crystal & system & theory & remark & result \\
\hline
NH$_2$- and NH-bearing amorphous Si$_3$N$_4$ in reconstructed form, with HCl added at 0.9 per nm² & recoil ejection of SiCl from the surface, kick along the outward normal to the group SiCl as a whole, which has 3 Si-N bonds to the surface and whose Si lies 2.31 Å below the highest atom, 1.16 nm² cell at 0 K, one trajectory after a recoil of 31.97 eV, the departing fragment being the kicked atoms with any ligands that hung on them, less any that have broken away & r2SCAN molecular dynamics & a learned potential made the glass & force pulling the departing fragment back (at 5.5 fs) 8.47 eV/Å; force pulling the departing fragment back (at 11.09 fs) 9.79 eV/Å; force pulling the departing fragment back (at 16.8 fs) 5.83 eV/Å; force pulling the departing fragment back (at 23.55 fs) 3.67 eV/Å; force pulling the departing fragment back (at 30.45 fs) 3.49 eV/Å; force pulling the departing fragment back (at 37.57 fs) 3.21 eV/Å \\
initially unterminated α-Al$_2$O$_3$(0001) carrying O-to-2 F replacements at 7.3 per nm² & recoil ejection of AlF from the surface, kick along the outward normal to the group AlF as a whole, which has 1 Al-O and 2 Al-F bonds to the surface and whose Al lies 0.88 Å below the highest atom, 1.37 nm² cell at 0 K, one trajectory after a recoil of 8.51 eV, the departing fragment being the kicked atoms with any ligands that hung on them, less any that have broken away & r2SCAN molecular dynamics & - & force pulling the departing fragment back (at 155.91 fs) -0.12 eV/Å; force pulling the departing fragment back (at 251.57 fs) -0.77 eV/Å \\
hydroxylated monoclinic HfO2(001), with 7.6 bridging OH per nm², then modified (OH replaced by Cl: 1.9 per nm²) & recoil ejection of HfCl from the surface, kick along the outward normal to the group HfCl as a whole, which has 5 Hf-O bonds to the surface and whose Hf lies 2.25 Å below the highest atom, 1.06 nm² cell at 0 K, one trajectory after a recoil of 20.37 eV, the departing fragment being the kicked atoms with any ligands that hung on them, less any that have broken away & r2SCAN molecular dynamics & may be off, as the trajectory didn't conserve energy well & force pulling the departing fragment back (at 119.05 fs) 4.45 eV/Å; force pulling the departing fragment back (at 146.44 fs) 1.36 eV/Å; force pulling the departing fragment back (at 177.94 fs) 0.02 eV/Å; force pulling the departing fragment back (at 209.44 fs) -1.52 eV/Å; force pulling the departing fragment back (at 237.94 fs) 0.73 eV/Å; force pulling the departing fragment back (at 267.94 fs) 2.55 eV/Å \\